HSE06 run on Ti2Ba3O7(001) slab in I4/mmm, BaO termination above TiO2, from the bulk band edges finished: EA = 0.6 eV
r2SCAN+U run on Ca2CoIrO6 in P21/c, (010) surface, ending in O over O, pattern: 1 of 2 that end so, from the bulk band edges finished: EA = 5.4 eV
r2SCAN with HSE06 band edges run on chalcopyrite AgGaSe2 in I-42d, Sr on Ag's site, in the growth that favours it most (remark: further charges may be stable) finished: formation energy ΔE_f with the Fermi level at the center of the bandgap = 1.16 eV
RPA+ on r2SCAN's orbitals run on zinc monoselenide, interstitial Br (Br_i) diffusion, singly negative (remark: this method missed its lab check) finished: activation energy for 3D migration = 0.25 eV
r2SCAN with HSE06 band edges run on CaCu2O4 in I41/a, Cu vacancy (remark: further charges may be stable) finished: emission FWHM at room temperature for electron capture in charge state +2 = 0.27 eV
r²SCAN run on Al3YC3 in R-3m, randomly mixed alloy (remark: The cell didn't keep the structure that is given, since its atoms moved up to 1.2 Å from their sites, so its values are those of a distorted form) finished: formation energy = -0.1 eV atom⁻¹
r²SCAN run on LuVxP1−xO4 (x = 0.25) in I41/amd, randomly mixed alloy finished: formation energy = -3.3 eV atom⁻¹
r2SCAN with HSE06 band edges run on Ga3AlP4 in I-42m, O on P's site, in the growth that favours it most finished: formation energy ΔE_f with the Fermi level at the center of the bandgap = 3.19 eV
r²SCAN run on rutile NbO2 in P42/mnm, (100) surface, ending in O over Nb finished: directionally averaged tensile surface stress = -1.7 N/m
r2SCAN+rVV10 with HSE06 band edges run on antiperovskite Sr3GeO in Pnma, Li substituting for Sr (Li_Sr), position 8d, fractional coordinates 0.22, 0.03, 0.72, growth limit with the lowest E_form for this defect finished: charge-state 0 formation energy (E_F at the VB maximum) = 0.84 eV, charge-state -1 formation energy (E_F at the VB maximum) = 0.84 eV
r2SCAN+rVV10 run on rock-salt ScBi in Fm-3m, (100) surface, ending in ScBi over ScBi finished: work function φ = 4.2 eV
r²SCAN run on Zr3SnO8 in I-42m, (001) surface, ending in 2 O over ZrSn, from the bulk band edges finished: valence band maximum below the vacuum level = 7.8 eV
r2SCAN with HSE06 band edges run on BiAg2SbSe4 in Imma, F substituting for Se (F_Se), 8i site at (0.24, 0.25, 0.0) (remark: further charges may be stable) finished: E(+1/−1) - E_VBM = 0.63 eV, E_CBM - E(+1/−1) = 0.03 eV
r2SCAN with HSE06 band edges run on hexagonal diamond Si in P63/mmc, Si vacancy (remark: In silicon so small a cell misses the pairing of the vacancy's bonds, so +1 comes out stable, which it isn't, and in r2SCAN the levels were 0.4 eV off) finished: emission FWHM at room temperature for electron capture in charge state 0 = 0.20 eV
r²SCAN run on GaNiFe2 inverse Heusler alloy(100) slab, a half layer of FeGa termination above FeNi finished: outward relaxation of surface Fe atoms relative to the slab center = -0.14 Å, outward relaxation of surface Ga atoms relative to the slab center = -0.11 Å
r2SCAN with HSE06 band edges run on MoErO4F in P21/c, H interstitial defect (H_i) finished: number of unpaired electrons in the +1 charge state = 0.00, number of unpaired electrons in the 0 charge state = 1
r2SCAN+U run on Na2UO2(BO3) in Cmcm, (001) surface, ending in half a plane of Na over O, from the bulk band edges finished: valence band maximum below the vacuum level = 3.8 eV
HSE06 run on Zr2ON2 in P1, O vacancy, site 1a at 0.52 0.06 0.84 (remark: further charges may be stable) finished: E(+2/+1) - E_VBM = 1.58 eV, E_CBM - E(+2/+1) = 1.07 eV, E(+1/0) - E_VBM = 2.07 eV, donor ionization energy (+1/0) = 0.58 eV
r²SCAN run on YOF in R-3m, Mo migration by the interstitial mechanism, rhombohedral, charge +2 (remark: In r2SCAN the search met a form with two or more host atoms on other elements' sites, 3.9 eV under the path's top; The program warned of excitonic_instability at the lowest form or on the highest hop, so an electronic state may not be the lowest) finished: migration energy barrier E_m parallel to the (0 0 1) plane = 4.95 eV, upper bound on the 3D migration barrier = 6.09 eV
r2SCAN+rVV10 with HSE06 band edges run on Sr3TeS2 in Immm, S vacancy (V_S) (remark: further charges may be stable) finished: E(+2/+1) - E_VBM = 1.01 eV, E_CBM - E(+2/+1) = 1.63 eV, E(+1/0) - E_VBM = 2.23 eV, donor ionization energy (+1/0) = 0.42 eV
r2SCAN with HSE06 band edges run on Cu2ScGaO4 in P-3m1, F on O's site, site 2d at 1/3 2/3 0.09, in the growth that favours it most finished: formation energy ΔE_f with the Fermi level at the center of the bandgap = 1.74 eV
r2SCAN+rVV10 run on Mo(S1−xOx)2 (x = 0.128) in R3m, randomly mixed alloy finished: alloy formation energy relative to the end members = 27.4 meV atom⁻¹, interaction parameter Ω = 0.367 eV per shared site, crystallographic density D_x = 4.94 g/cm3, relative volume deviation from Vegard's law = 2.7 %
r2SCAN+rVV10 run on C7H8O2S in P21/c, neutral H vacancy, site 4e at 0.14 0.16 0.13, H-rich finished: energy of formation = 2.3 eV
r²SCAN run on indium monophosphide, complex formed by C substituting for P and Zn substituting for In (C_P–Zn_In) (remark: C_P–Zn_In(+2) can rearrange into a lower defect; the host may rearrange around C_P–Zn_In(+2)) finished: metastable E(+2/+1) - E_VBM = -0.13 eV